DFT results

Ti3MoW2Ge2Si in #38 by r2SCAN → heat of formation -0.46 eV atom⁻¹